Simulation summary

compound	symmetry	functional	result
SrIn2Se2S2	Cccm, no. 66	r2SCAN+rVV10	hole effective mass along the c axis 0.49 m0; m_h* along b 1.6 m0; effective mass of holes in the a direction 1.8 m0
V2FeRh	P4/mmm, no. 123	r2SCAN	V 3d PDOS per atom integrated over occupied states 3.9; normalized first moment of the occupied V 3d projected density of states about E_F -2.33 eV; Fe 3d PDOS per atom integrated over occupied states 6.7; normalized first moment of the occupied Fe 3d projected density of states about E_F -3.09 eV; Rh 4d PDOS per atom integrated over occupied states 8.3; normalized first moment of the occupied Rh 4d projected density of states about E_F -3.51 eV
LaAg2CuF8	P-1, no. 2	HSE06	largest magnitude of the magnetisation integrated over one Cu-centred atomic sphere 0.79 μB; largest magnitude of the magnetisation integrated over one Ag-centred atomic sphere 0.33 μB
C13H11NO3S	P-1, no. 2	r2SCAN+rVV10	average Bader volume per C atom 10.6 Å3; average Bader volume per H atom 6.3 Å3; average Bader volume per O atom 14.8 Å3; average Bader volume per N atom 6.9 Å3; average Bader volume per S atom 23.0 Å3